Computed values

HSE06 on r2SCAN+rVV10 geometries gives a slab model of the tetragonal HfO$_{2}$ (100) surface (P42/nmc, free-standing, 8 cation layers) (hkl relative to a 3.6 Å × 3.6 Å × 5.2 Å cell, unpassivated) (remark: not checked against measurements; the film left that phase as it relaxed, and what it became depends on the search) a slab energy in excess of the bulk crystal divided by the total area of both surfaces of 1.169 J/m2, an energy above the bulk monoclinic (P21/c) polymorph of 490.1 meV per cation and an absolute electrostatic potential energy difference between the vacuum regions on either side of the slab of 0.00 eV.